crystal; case; theory; remark; E_slab+ads − E_slab − E_ads,free [eV]
Ru(EtCp)2 adsorbed on bare Ta(110); coverage 0.81 per nm², intact; r²SCAN+rVV10; "this method missed its lab check; partly dissociated, with a bond stretched by over 18%; at best metastable, as a reacted form is lower in r2SCAN+rVV10"; -4.30